DFT results

CaCu2O3 [Pmmn] / HSE / theoretical band gap: 3.28 eV
La2MgAu4Al3 [P-4m2] / r²SCAN / ρλ figure of merit along the worst transport axis: 36.9 ×10⁻¹⁶ Ω m²
TlZn3GaO6 [R3m] / r²SCAN / theoretical smallest direct gap: 0.96 eV / theoretical band gap including spin-orbit coupling: 0.93 eV
TlMnF4 [C2/c] / r2SCAN+U / F 2p orbital occupancy per atom: 5.6 / DOS-weighted average of E − E_VBM over occupied F 2p states: -3.73 eV